DFT results

1. cubic NbIr₃ (Pm3̄m, No. 221), DFT-r2SCAN optimised crystal structure: HSE06 areal ballistic conductance for transport normal to the (001) plane 0.541 ×10¹⁵ S/m², areal ballistic conductance for transport normal to the (110) plane 0.516 ×10¹⁵ S/m², areal ballistic conductance for transport normal to the (111) plane 0.526 ×10¹⁵ S/m²
2. orthorhombic Ru₂Si (Pnma, No. 62): TASK (remark: not checked against measurements) areal ballistic conductance for transport normal to the (001) plane 0.558 ×10¹⁵ S/m², areal ballistic conductance for transport normal to the (100) plane 0.499 ×10¹⁵ S/m², areal ballistic conductance for transport normal to the (010) plane 0.758 ×10¹⁵ S/m², areal ballistic conductance for transport normal to the (110) plane 0.658 ×10¹⁵ S/m², areal ballistic conductance for transport normal to the (101) plane 0.552 ×10¹⁵ S/m², areal ballistic conductance for transport normal to the (011) plane 0.702 ×10¹⁵ S/m²
3. orthorhombic SrSn (Cmcm, No. 63), geometry optimized at the r²SCAN level, axis convention c < a < b: HSE06 areal ballistic conductance for transport normal to the (001) plane 0.220 ×10¹⁵ S/m², areal ballistic conductance for transport normal to the (100) plane 0.171 ×10¹⁵ S/m², areal ballistic conductance for transport normal to the (010) plane 0.112 ×10¹⁵ S/m², areal ballistic conductance for transport normal to the (110) plane 0.170 ×10¹⁵ S/m², areal ballistic conductance for transport normal to the (101) plane 0.206 ×10¹⁵ S/m², areal ballistic conductance for transport normal to the (011) plane 0.210 ×10¹⁵ S/m²
4. rhombohedral AgMo₆S₈ (R3̄, No. 148), DFT-r2SCAN optimised crystal structure: r²SCAN areal ballistic conductance for transport normal to the (0001) plane 0.249 ×10¹⁵ S/m², areal ballistic conductance for transport normal to the (101̄0) plane 0.209 ×10¹⁵ S/m², areal ballistic conductance for transport normal to the (112̄0) plane 0.209 ×10¹⁵ S/m², areal ballistic conductance for transport normal to the (101̄1) plane 0.217 ×10¹⁵ S/m²
5. orthorhombic Sc₃Cu₄Si₄ (Immm, No. 71), r2SCAN-optimized geometry with lattice parameters a < b < c: r²SCAN areal ballistic conductance for transport normal to the (111) plane 0.307 ×10¹⁵ S/m²
6. half-Heusler MgCuSn: r²SCAN (remark: not checked against measurements) areal ballistic conductance for transport normal to the (001) plane 0.704 ×10¹⁵ S/m², areal ballistic conductance for transport normal to the (110) plane 0.686 ×10¹⁵ S/m², areal ballistic conductance for transport normal to the (111) plane 0.713 ×10¹⁵ S/m², direction-averaged specific Sharvin conductance 0.701 ×10¹⁵ S/m²
7. orthorhombic Pd₂As (Cmc2₁, No. 36), at the r2SCAN equilibrium geometry, lattice constants ordered a < c < b: PBEsol areal ballistic conductance for transport normal to the (111) plane 0.300 ×10¹⁵ S/m²
8. hexagonal Hf₅Sn₄ (P6₃/mcm, No. 193), DFT-r2SCAN optimised crystal structure: r²SCAN areal ballistic conductance for transport normal to the (0001) plane 0.430 ×10¹⁵ S/m², areal ballistic conductance for transport normal to the (101̄0) plane 0.258 ×10¹⁵ S/m², areal ballistic conductance for transport normal to the (112̄0) plane 0.262 ×10¹⁵ S/m², areal ballistic conductance for transport normal to the (101̄1) plane 0.384 ×10¹⁵ S/m²